Computed values

* amorphous In-Ga-Zn oxide (In:Ga:Zn = 3:1:1), hydroxyl's O at interstitial H (charge -1; with two electrons trapped on metals): r2SCAN ΔSCF (remark: a learned potential made the glass; without the cell's charged background, about 0.2 eV higher per unit of positive charge; most sites may ionize in a larger cell; most sites include a lasting rearrangement of the glass; most sites are probably less stable than at charge +1) O 1s ⟨ΔEb⟩ over 15 sites (zero at the mean O binding energy of the film without defects) 1.20 eV, O 1s BE shift vs. the defect-free film's O mean (lowest of 15 sites) 0.50 eV, highest of 15 site-resolved oxygen 1s binding-energy shifts, with the oxygen mean in the defect-free film taken as zero 1.78 eV, mean O 1s binding energy of the 5 sites bound to 2 In minus that of all O atoms in the defect-free film 1.07 eV, ΔEB(O 1s) averaged over the 3 sites with a first coordination shell of 2 In and 1 Zn, measured from the mean O value in the film without defects 0.95 eV
* a-In–Ga–Zn–O with cation ratio In:Ga:Zn = 1:4:1, O atom (of those within 4 Å) whose 1s level changes most at an O vacancy (charge +2): LAK ΔSCF on r2SCAN geometries (remark: not checked against measurements; a learned potential made the glass; without the cell's charged background, about 0.2 eV higher per unit of positive charge; some sites include a lasting rearrangement of the glass) O 1s ⟨ΔEb⟩ over 8 sites (zero at the mean O binding energy of the film without defects) 0.29 eV, O 1s BE shift vs. the defect-free film's O mean (lowest of 8 sites) -0.69 eV, highest of 8 site-resolved oxygen 1s binding-energy shifts, with the oxygen mean in the defect-free film taken as zero 1.25 eV
* amorphous HfO2 MIM capacitor with Pt(111) electrodes, O atom (bonded to 4 Hf at 2.07 to 2.37 Å; 3.1 Å into the amorphous HfO2 from the electrode's outer plane) in a stack: LAK ΔSCF on r2SCAN geometries (remark: atoms' shifts narrowly missed their lab check; one small model of the interface; the stack has a lower, rebuilt form; the shift's zero is unsure by a few tenths of an eV) O 1s binding energy shift relative to the average in amorphous HfO2 at 3 to 5.5 Å from the metal 0.16 eV
* low-density amorphous InGaZnO4 (5.53 g/cm³), O atom (neighbours Zn at 1.88 Å (which has 2 O), Zn at 1.89 Å (4 O), In at 2.14 Å (5 O); 3.3 Å from the defect) at an O vacancy (charge 0; the missing O was bonded to 2 In, 1 Ga and 1 Zn; nearest metals Zn at 1.5 Å, Ga at 1.6 Å, In at 2.3 Å, In at 2.6 Å and Zn at 3.8 Å): HSE06 ΔSCF on r2SCAN geometries (remark: not checked against measurements; a learned potential made the glass) O 1s core-level shift (CLS) from the mean O binding energy in the pristine film -0.45 eV
* a-Al2O3/a-InGaZnO4 stack, O atom (bonded to 3 Al at 1.73 to 1.94 Å; 2.5 Å from the defect's centre; 5.1 Å into the amorphous Al2O3 from the interface) at an O vacancy (charge +2; 5.1 Å into the amorphous Al2O3 from the interface) in a stack: r2SCAN ΔSCF on HSE06 geometries (remark: atoms' shifts narrowly missed their lab check; one small model of the interface; includes a wider rearrangement of the stack) change in the same atom's O 1s binding energy on introducing the defect 0.98 eV
* a-In–Ga–Zn–O with cation ratio In:Ga:Zn = 2:1:1, O atom (of a hydroxyl; neighbours In at 2.24 Å (which has 6 O), In at 2.39 Å (5 O), In at 2.44 Å (6 O); H at 0.993 Å; 0.99 Å from the defect) at interstitial H (charge -1; as a hydroxyl; nearest metals In at 2.5 Å, In at 2.7 Å, Zn at 2.8 Å, Zn at 2.8 Å and In at 2.9 Å): HSE06 ΔSCF on r2SCAN geometries (remark: a learned potential made the glass; the structure isn't a minimum in HSE06; metals trap two of the electrons, and in HSE06 such forms are almost never as stable as charge +1; includes a lasting rearrangement of the glass; without the cell's charged background, about 0.2 eV higher per unit of positive charge) O 1s core-level shift (CLS) from the mean O binding energy in the pristine film 1.21 eV
* low-cristobalite SiO2 (101) facet terminated by single silanols at 4.9/nm², O atom (in C4H12NO3Si; bonded to 2 O) of the adsorbed product of the step O-SiMe2(NMe2)* + O3 → O-SiMe(NMe2)(CH2-OOOH)* (earlier: SiMe2(NMe2)2 binds at O-H and loses NMe2 as HNMe2), surface coverage 0.61 nm⁻²: r2SCAN ΔSCF on r2SCAN+rVV10 geometries (remark: not checked against measurements; the product may have lower forms; less sure, as electrons probably drifted into a level that the hole pulls down) core-level O 1s binding-energy shift (relative to O bonded to 2 O in gaseous O3) -7.04 eV, final-state (screening) part of the O 1s shift (relative to O bonded to 2 O in gaseous O3) -2.38 eV
* baddeleyite-type HfO2, substitutional bismuth impurity at the hafnium site (BiHf), charge -1, atom: O with 3 Hf at 2.11 to 2.20 Å and 1 Bi at 2.43 Å, 2.4 Å from the defect: HSE06 ΔSCF on r2SCAN geometries (remark: such values missed their lab check) O 1s XPS chemical shift vs. the equivalent site in the defect-free crystal -0.64 eV, ΔEB(O 1s) relative to the perfect-crystal O site average -0.38 eV
* SiO2 on GaN(1-100), O atom (bonded to 2 Si at 1.59 to 1.60 Å with an angle of 148°; 5.6 Å into the amorphous SiO2 from the interface) in a stack: r2SCAN ΔSCF on HSE06 geometries (remark: atoms' shifts narrowly missed their lab check; one small model of the interface) O 1s CLS vs. mean BE inside a-SiO2 0.06 eV
* orthorhombic Hf0.5Zr0.5O2(100)/amorphous SiO2 stack, O atom (bonded to 2 Hf at 2.03 to 2.17 Å and 1 Zr at 2.16 Å; 5.7 Å into the orthorhombic Hf0.5Zr0.5O2 from the interface) in a stack: PBEsol ΔSCF on HSE06 geometries (remark: atoms' shifts narrowly missed their lab check; one small model of the interface; the alloy is an ordered stand-in) O 1s photoelectron peak shift in binding energy, zeroed at the mean line within the orthorhombic Hf0.5Zr0.5O2 film -0.22 eV, initial-state part of the O 1s shift (relative to the mean line inside the orthorhombic Hf0.5Zr0.5O2) -0.19 eV, final-state (screening) part of the O 1s shift (relative to the mean line inside the orthorhombic Hf0.5Zr0.5O2) -0.03 eV
* orthorhombic Hf0.5Zr0.5O2(100)/amorphous Al2O3 stack, O atom (bonded to 1 H at 0.98 Å, 2 Al at 1.86 to 1.97 Å and 1 Zr at 2.69 Å; bonded to the added H; 1.2 Å into the amorphous Al2O3 from the interface) at interstitial H (charge +1; 1.5 Å into the amorphous Al2O3 from the interface) in a stack: r2SCAN ΔSCF on HSE06 geometries (remark: atoms' shifts narrowly missed their lab check; one small model of the interface; the alloy is an ordered stand-in) change in the same atom's O 1s binding energy on introducing the defect 2.67 eV
* amorphous Al2O3 with a surface OH density of 7.2 nm⁻², O atom (bonded to C) of intact adsorbed RuCpEt(CO)2, surface coverage 0.90 nm⁻²: r2SCAN ΔSCF on r2SCAN+rVV10 geometries (remark: not checked against measurements; one small patch, and a learned potential made the glass; the surface is metastable, as it has a lower form) core-level O 1s binding-energy shift (relative to O bonded to C in gaseous RuCpEt(CO)2) -0.03 eV, initial-state part of the O 1s shift (relative to O bonded to C in gaseous RuCpEt(CO)2) 0.68 eV, final-state (screening) part of the O 1s shift (relative to O bonded to C in gaseous RuCpEt(CO)2) -0.71 eV